According to r2SCAN with spin–orbit coupling, AlCuSTe [Cc, no. 9] has a relaxation-time-normalized electrical conductivity of the undoped crystal along its most conductive axis at 900 K of 0.00012 ×10¹⁸ per Ω m s, an undoped electrical conductivity over relaxation time along the second principal axis at 900 K of 8.7e-05 ×10¹⁸ per Ω m s and an intrinsic conductivity per relaxation time σ/τ at 900 K along the least conductive axis of 8.5e-05 ×10¹⁸ per Ω m s. According to r2SCAN with spin–orbit coupling, holes in tetragonal Ge$_{2}$O$_{7}$Y$_{2}$ (remark: The holes are so heavy that they may hop rather than move in bands, which the calculation assumes) has a Seebeck coefficient at 300 K and a carrier concentration of 1e+18 cm⁻³ of 783 μV K⁻¹, a Seebeck coefficient at 300 K and a carrier concentration of 1e+19 cm⁻³ of 585 μV K⁻¹, a Seebeck coefficient at 300 K and a carrier concentration of 1e+20 cm⁻³ of 387 μV K⁻¹ and a Seebeck coefficient at 300 K and a carrier concentration of 1e+21 cm⁻³ of 194 μV K⁻¹. At the r2SCAN with spin–orbit coupling level, Heusler Pd$_{2}$SbY (remark: The undoped crystal's own electrons and holes change the coefficient by 10 μV/K or more up to 10²¹ per cm³ at 300 K, up to 10²¹ at 600 K and up to 10²¹ at 900 K, and the second set's often at heavier doping and lower temperature too. Those values, of which some even have their sign reversed, hang on the overlap, and on giving electrons and holes the same relaxation time. HSE06 gives these bands no gap) shows a Seebeck coefficient S of the undoped material at 300 K of -6 μV K⁻¹, a Seebeck coefficient S of the undoped material at 600 K of -12 μV K⁻¹ and a Seebeck coefficient S of the undoped material at 900 K of -15 μV K⁻¹. According to DFT-r2SCAN, defect chalcopyrite Ga$_{2}$S$_{4}$Zn has a phonon cutoff frequency of 396 1/cm, a frequency of the uppermost LO branch as q → 0 of 396 1/cm, an arithmetic mean of the phonon frequencies of 228 1/cm, a Debye temperature Θ$_{D}$ based on the mean phonon frequency ⟨ω⟩ of 438 K, a largest phonon band gap of 37 1/cm and a zero-point vibrational energy of 42.4 meV/atom. According to r2SCAN+rVV10, TlHoSe2 [R-3m] has a root-mean-square displacement of Tl along one axis at 0 K of 0.045 Å, a root-mean-square displacement of Ho along one axis at 0 K of 0.035 Å and a root-mean-square displacement of Se along one axis at 0 K of 0.043 Å. At the DFT-r2SCAN level, AgAsSeO6 [P312] (at 600 K) shows a median mean free path of heat carriers of 3.6 nm, a v$_{median}$ of heat-carrying phonons of 2.9 km/s and a κ-weighted median phonon relaxation time of 1.1 ps. At the r2SCAN+rVV10 and r2SCAN level, C$_{11}$H$_{10}$Cl$_{2}$N$_{4}$OZn [Fdd2, no. 43] shows a frequency of the most intense Raman mode of 72 1/cm, a Raman peak area percent (strongest line) of 11, a Raman efficiency (strongest line) of 130 ×10⁻⁹ per cm per sr, a sum of the scattering efficiencies of all Raman lines of 1200 ×10⁻⁹ per cm per sr and a mean optical dielectric constant of 2.74. According to r2SCAN+rVV10, CrCu$_{2}$S$_{4}$ [P-42m, no. 111] (temperature: 600 K) has a median group velocity of heat-carrying phonons along the direction of highest thermal conductivity of 2.5 km/s and a median heat-carrier lifetime in the most thermally conductive direction of 6.4 ps.